Crystal & Space group & System & Theory & Remark & Result \\
\hline
triclinic C$_{18}$H$_{12}$F$_4$ & P$\bar{1}$ & +1% [010] uniaxial strain & r²SCAN+D3(BJ) & - & strain energy per atom 0.073 meV atom⁻¹; uniaxial stress σ (positive in tension) 0.068 GPa \\
SrSc2S3O & Cmc21 & +2.25% biaxial strain in the (001) plane & GGA-PBEsol & - & strain energy per atom 6.794 meV atom⁻¹; average in-plane normal stress (+ tensile, − compressive) 2.512 GPa \\
monoclinic LuScTa$_2$O$_8$ & P2 & ε$_{biax}$ = +0.75% in the (100) plane & MACE-MPA-0 (machine-learned potential) & - & strain energy per atom 0.896 meV atom⁻¹; average in-plane normal stress (+ tensile, − compressive) 1.555 GPa \\
tetragonal Cs$_2$InF$_5$ & P4/mmm & ε$_{biax}$ = -0.75% in the (001) plane & r²SCAN & - & strain energy per atom 0.683 meV atom⁻¹; average in-plane normal stress (+ tensile, − compressive) -0.264 GPa \\
cubic perovskite KNbO$_3$ & - & +1% [001] uniaxial strain & vdW-DF-C09 & - & strain energy per atom 1.489 meV atom⁻¹; uniaxial stress σ (positive in tension) 3.698 GPa \\
rhombohedral Bi$_2$Se$_2$Te & R3m & ε$_{biax}$ = +3% in the (0001) plane & rev-vdW-DF2 & - & strain energy per atom 11.40 meV atom⁻¹; average in-plane normal stress (+ tensile, − compressive) 2.001 GPa \\
monoclinic HgZnSe$_2$ & Cm & +1.5% [11$\bar{2}$0] uniaxial strain & GGA-PBEsol & doubtful: it relaxed to a cell whose proportions differ from the given one's by over 8% & strain energy per atom 0.841 meV atom⁻¹; uniaxial stress σ (positive in tension) 0.752 GPa \\
ZnSc4As4S & R3m & -0.5% uniaxial strain along [11-20] & MACE-MPA-0+D3(BJ) (machine-learned potential) & - & strain energy per atom -0.097 meV atom⁻¹; uniaxial stress σ (positive in tension) 0.048 GPa \\
monoclinic V$_4$Pd$_5$Pt$_3$ & C2 & ε$_{biax}$ = +3% in the (001) plane & PET-OMat-S (machine-learned potential) & - & strain energy per atom 19.16 meV atom⁻¹; average in-plane normal stress (+ tensile, − compressive) 6.742 GPa \\
tetragonal Y$_2$Cu$_2$In & P4/mbm & +2.4% strain along [110], no Poisson relaxation & PET-MAD-S 1.6 (machine-learned potential) & - & strain energy per atom 3.891 meV atom⁻¹; uniaxial stress σ (positive in tension) 2.426 GPa \\
CdO & Fm-3m & +0.8% biaxial strain in the (001) plane & SevenNet-l3i5 (machine-learned potential) & - & strain energy per atom 0.872 meV atom⁻¹; average in-plane normal stress (+ tensile, − compressive) 1.248 GPa \\
tetragonal NbAs & I4$_1$md & -2.25% strain along [110], no Poisson relaxation & HSEsol & - & strain energy per atom 12.54 meV atom⁻¹; uniaxial stress σ (positive in tension) -10.95 GPa \\
Co5Ge3 & Cmmm & +2.4% biaxial strain in the (010) plane & GGA-PBEsol & doubtful & strain energy per atom 13.46 meV atom⁻¹ \\
trigonal In$_3$GaN$_3$Sb & P3m1 & +1% [0001] uniaxial strain & GFN1-xTB (tight binding) & doubtful: this method may have relaxed the cell to another structure than the given one & strain energy per atom 0.876 meV atom⁻¹; uniaxial stress σ (positive in tension) 1.506 GPa \\
Pt7Cu & Fm-3m & +3% biaxial strain in the (001) plane & MEAM (force field) & - & strain energy per atom 15.85 meV atom⁻¹; average in-plane normal stress (+ tensile, − compressive) 5.316 GPa \\
monoclinic B$_5$N$_3$As$_2$ & Cm & ε$_{biax}$ = -2% in the (001) plane & GFN1-xTB (tight binding) & - & strain energy per atom 12.23 meV atom⁻¹; average in-plane normal stress (+ tensile, − compressive) -11.74 GPa \\